DFT (r2SCAN) gives Fe3ZrSi2 [C2/m] a total magnetic moment per atom of 0.00 μB per atom.

hybrid DFT (HSE06) predicts that Sn3Sr7N2 [Cmmm] has a bandgap calculated with spin–orbit coupling (SOC) of 0.00 eV.

DFT (r2SCAN) gives CuPd6Co2 [P-6m2] an imaginary part of the dielectric constant due to interband transitions at 3 eV of 12 and an imaginary part of the dielectric constant due to interband transitions at 5 eV of 5.2.

r²SCAN+rVV10 gives Rb2PbCl4F2 [C2/m] a calculated band gap of 2.25 eV.

hybrid DFT (HSE06) gives VRb2Cl5 [Fmm2] a calculated direct band gap of 3.03 eV.

r²SCAN+U predicts that GaMnF5 [Immm] has an electron density-of-states effective mass of 0.51 mₑ, a N_C (300 K) of 9.1e+18 per cm³, an energy separation to the next conduction band of the same spin of 1.64 eV, an effective mass (holes) of 5.2 mₑ, a hole density-of-states effective mass of 6.5 mₑ and an effective DOS N_v (T = 300 K) of 4.2e+20 per cm³.

DFT (r2SCAN) gives HgCdC2O6 [C2/c] an O 2p orbital occupancy per atom of 4.9 and a band center ε_2p − E_VBM of occupied O states of -3.68 eV.

DFT (r2SCAN) predicts that Ag4Au4Te [I4/mmm] has an average interband contribution to Im(ε) in the 800–2500 nm range of 40.

r²SCAN+U gives Cs3In2PuBr9 [C2/m] a Cs 5p orbital occupancy per atom of 6.0, a centre of gravity of the occupied Cs 5p states with respect to the Fermi energy of -9.00 eV, an In 5s orbital occupancy per atom of 1.6, a centre of gravity of the occupied In 5s states with respect to the Fermi energy of -3.68 eV, an In 5p orbital occupancy per atom of 1.2 and a Pu 6d orbital occupancy per atom of 1.9.

hybrid DFT (HSE06) gives SnCuPdSc [F-43m] a calculated band gap of 0.00 eV.

DFT (r2SCAN) predicts that the Mössbauer signal from 193Ir nuclei in SnGaIr2La [P4/nmm] has a mean isomer shift δ with respect to metallic iridium of -0.03 mm/s.

DFT (r2SCAN) predicts that Au2YSi2 [I4/mmm] has a λ_dip (reflectance) of 650 nm and a reflectance at the dip minimum of 47 %.

DFT (r2SCAN) predicts that Al2Au2Ag7 [C2/m] has an average interband contribution to Im(ε) in the 800–2500 nm range of 41.

r²SCAN+U predicts that NaMoO5P [C2/c] has an atomic volume of 11.9 Å³/atom.

DFT (r2SCAN) gives ZrYP2 [R-3m] an atomic volume of 20.4 Å³/atom.

DFT (r2SCAN) predicts that PbSn(PO4)2 [P21/c] has an electron density-of-states effective mass of 3.0 mₑ, a N_C (300 K) of 1.3e+20 per cm³, an energy separation between the two lowest conduction bands of 0.00 eV, an effective mass (holes) of 4.2 mₑ, a hole density-of-states effective mass of 7.3 mₑ and an effective DOS N_v (T = 300 K) of 4.9e+20 per cm³.

DFT (r2SCAN) predicts that Hf3S [Cmcm] has a Hf 5d orbital occupancy per atom of 3.1, a centre of gravity of the occupied Hf 5d states with respect to the Fermi energy of -2.24 eV, a S 3p orbital occupancy per atom of 4.4 and a centre of gravity of the occupied S 3p states with respect to the Fermi energy of -6.46 eV.

DFT (r2SCAN) gives Cu5PS4Cl2 [Amm2] a conduction-band effective mass along b of 0.39 mₑ, an electron mass parallel to the c-axis of 0.77 mₑ and a m_e* along a of 0.78 mₑ.

DFT (r2SCAN) gives Fe3ZrHf2 [P4/mmm] a total DOS at the Fermi energy calculated with SOC of 0.32 per eV per atom and a cohesive energy E_c including the spin-orbit interaction of 5.34 eV/atom.

DFT (r2SCAN) gives Al2ZnSe2S2 [Pm] an electron density-of-states effective mass of 0.23 mₑ, a N_C (300 K) of 2.8e+18 per cm³, an energy separation between the two lowest conduction bands of 0.25 eV, an effective mass (holes) of 1.4 mₑ, a hole density-of-states effective mass of 4.0 mₑ and an effective DOS N_v (T = 300 K) of 2e+20 per cm³.

DFT (r2SCAN) gives Zr6P2S [C2/m] a L* of 76, an a* (CIELAB colour) of 1, a b* coordinate in CIELAB colour space of 2 and a CIELAB chroma C* of 2.

DFT (r2SCAN) gives Cu5Ni5Y2 [Pmmm] an Y 4d contribution to N(E_F) in states per eV per Y atom of 0.37, a Ni 3d contribution to N(E_F) in states per eV per Ni atom of 0.38 and a Cu 3d contribution to N(E_F) in states per eV per Cu atom of 0.087.

hybrid DFT (HSE06) gives Cr8MgCu3Se16 [R3m] a calculated band gap of 0.00 eV.

DFT (r2SCAN) gives CaMg2OsH8 [P-3m1] a closest Os–H contact distance of 1.69 angstrom, a closest Mg–H contact distance of 1.89 angstrom and a closest Ca–H contact distance of 2.51 angstrom.

DFT (r2SCAN) predicts that Ga3PdCa3Si2 [P-62m] has a C11 of 118 GPa, a C12 of 39.9 GPa, a C13 of 44.3 GPa, a C33 of 145 GPa and a C44 of 63.6 GPa.

r²SCAN+U+rVV10 shifted to the HSE06 gap gives WK2OCl5 [I4mm] a threshold energy for direct absorption of 1 per micrometer of 3.12 eV, a calculated absorption onset relative to the band gap of 0.39 eV, a threshold energy for direct absorption of 10 per micrometer of 3.17 eV, a direct-transition absorption coefficient α(589 nm) of 0.00 per μm and an ideal solar cell efficiency for a 0.5 μm thick absorber with direct absorption only of 3.1 %.

DFT (r2SCAN) gives Zr3CS3 [P21/m] a L* of 66, an a* (CIELAB colour) of 2, a b* coordinate in CIELAB colour space of 1 and a CIELAB chroma C* of 2.

DFT (r2SCAN) predicts that FeNi4Ga [C2/m] has a C11 of 332 GPa, a C12 of 111 GPa, a C13 of 146 GPa, a C22 of 304 GPa, a C23 of 156 GPa and a C33 of 281 GPa.

DFT (r2SCAN) gives GaInZr6 [P4/mmm] a small-sphere absorption in water over the 400–700 nm range of 15 μm²/μm³ and a small-sphere absorption in water over the 700–1350 nm range of 4.3 μm²/μm³.

DFT (r2SCAN) gives K2V8O21 [C2/m] a m_h* (∥ b) of 2.7 mₑ and a hole effective mass along [100] of 16 mₑ.

DFT (r2SCAN) predicts that SnZrSr2O6 [Fm-3m] has an electron effective mass of 0.40 mₑ.

DFT (r2SCAN) predicts that FeRhPd [I4mm] has an average volume of iron atoms by Bader partitioning of 10.1 Å³, an average volume of rhodium atoms by Bader partitioning of 15.8 Å³ and an average volume of palladium atoms by Bader partitioning of 16.0 Å³.